[r²SCAN+rVV10] baddeleyite-type HfO2 (−111) covered by W (110): equilibrium interfacial distance d0 = 1.56 angstrom
[r²SCAN+rVV10] Ta2C (01−12) covered by TiAl (101): ideal work of separation = 3.50 J/m^2, effective work of adhesion min(W_sep, 2γ_metal) = 3.50 J/m^2, contact angle = 44.9 deg, equilibrium interfacial distance d0 = 1.96 angstrom
[r²SCAN with HSE06 band edges] interface between Hf3Tl and amorphous SiO2 (remark: a learned potential made the glass; doubtful): hole barrier height = 5.34 eV
[r2SCAN meta-GGA] MoSi2-type FeAl2: enthalpy of formation = -0.3 eV/atom [observed: FeAl2 (P-1): formation enthalpy -18.9 kcal/mol (298 K)]
[r²SCAN+rVV10] LiF (110) covered by Al (001) (remark: this method failed a lab check: a work of adhesion's change between two substrates): ideal work of separation = 0.410 J/m^2, effective work of adhesion min(W_sep, 2γ_metal) = 0.411 J/m^2, contact angle = 131 deg
[r²SCAN+rVV10] polar orthorhombic hafnia-type ZrO2 (210) covered by Na (110) (remark: this method failed a lab check: a work of adhesion's change between two substrates): ideal work of separation = 0.900 J/m^2, effective work of adhesion min(W_sep, 2γ_metal) = 0.526 J/m^2, contact angle = 0 deg
[r2SCAN meta-GGA] GaSb (110) covered by Os: interface energy E_int = 1.50 J/m^2
[r²SCAN+rVV10] 1L-ZrS2/1L-MoTeSe: E_bind = 15.8 meV Å⁻², interlayer distance d = 3.35 angstrom, interface dipole energy = 0.115 eV
[r²SCAN+rVV10] Ta(110) on N-ended Ta2N(0001) (ε-Fe2N structure): ideal work of separation = 5.19 J/m^2, effective work of adhesion min(W_sep, 2γ_metal) = 5.19 J/m^2, contact angle = 35.4 deg, equilibrium interfacial distance d0 = 1.32 angstrom
[r²SCAN+rVV10 with HSE06 band edges] polar orthorhombic hafnia-type HfO2 (100) covered by Ag (111): electron barrier height = 1.71 eV
[r²SCAN+rVV10 with HSE06 band edges] orthorhombic BeSiN2 (100)/cubic CoO (100) interface: hole barrier from BeSiN2 into CoO = -0.926 eV, electron barrier from CoO into BeSiN2 = 1.96 eV
[r2SCAN meta-GGA] ScZr2In in #139, species: O2, start: crystal (remark: the crystal is unstable): exothermicity of the O2 uptake reaction = 13.73 eV per molecule